Within r²SCAN, the (010) face of Ti3Ru (space group Cmcm, orthorhombic) (17.7 Å thick) is found to have a surface energy γ of 2.06 J m⁻².
The (010) surface of SiGe (space group P21/m) (7.8 Å film, hydrogen-capped) was studied in HSE, where its calculated smallest valence-to-conduction band gap at the same k-point equals 1.794 eV.
LaY5As6 (space group C2/m) was studied in r²SCAN, where its average volume per atom equals 25.5 Å3/atom.
A neutral In-on-Pd antisite in HfPd2In (space group P4/mmm) (32-atom cell, from the pure elements) was studied in MACE-MPA-0 (machine-learned potential), where its E_f equals 1.56 eV.
Within r²SCAN+D4, chlorine on the tellurium site (site 5 of 5) in Zn7Se2Te5 (space group Cm, monoclinic) (1 out of 15) is found to have a substitution energy E_sub of 0.89 eV.
The (001) surface of BeP2 (space group P21/c) (6.9 Å film) was studied in HLE17, where its E_vac − E_CBM equals 4.47 eV.
NbW3S5Te3 (space group P3m1, trigonal) was studied in MS1, where its DOS near EF (about ±0.4 eV) equals 0.280 states/eV per atom.
Within r²SCAN, gallium on the silicon site (next to 8 Mo and 2 Si) in Mo5Si3 (space group C2/c, monoclinic) (1 out of 12) is found to have a lattice constant a of 10.84 angstrom, a b-axis length of 9.665 angstrom, a lattice parameter c of 4.897 angstrom, an average of the 10 shortest interatomic distances from the doping site of 2.600 angstrom and a relative change in volume per atom of 0.562 %.